Computed values

We ran DFT-PBEsol on a Ga dopant on an In site (Ga_In) in InAs (neutral charge state) (remark: the host's gap nearly or wholly closes in this functional) and found that its stretching force constant between Ga and As (the 4 nearest As) is 4.5 eV/Å².